Simulation summary

At the optB86b-vdW on r2SCAN geometries level, dissolved Au in MoSi2 (space group I4/mmm) (rich limits set by the pure elements or spontaneous vacancies, ignoring other compounds) (remark: not checked against measurements; may not be converged with the cell's size; this route is in doubt) shows an equilibrium activation energy for diffusion by the interstitial mechanism, relative to its most stable site (Mo-rich limit) of 5.05 eV and an equilibrium activation energy for diffusion by the interstitial mechanism, relative to its most stable site (Si-rich limit) of 4.51 eV.

According to HSE06-D3(BJ)//r2SCAN+rVV10, the etch step (*O)3Si(CH3) + H2O(g) → (*O)2Si(CH3)(OH) + *OH (H2O breaking the Si-O back bond) on amorphous SiO2 with 4.1 Si-CH3 per nm² (at the Si that starts bonded to O at 1.61, O at 1.64, O at 1.66 and C at 1.84 Å, whose 1.66 Å bond breaks, 1.45 nm² cell) (remark: may include the release of crowding strain; one patch of a glass that a learned potential made; one site of one small amorphous model) has a calculated energy gap Eg of the thin slab with its surface states after reaction, before product desorption of 6.63 eV.